First-principles data

At the PBEsol on rescaled r2SCAN geometries level, Cl migration by the interstitial mechanism in Ta in Im-3m (remark: not checked against measurements) shows a migration barrier for diffusion in three dimensions (without zero-point energy) of 1.08 eV and a migration barrier for diffusion in three dimensions (with zero-point energy from r2SCAN) of 1.06 eV.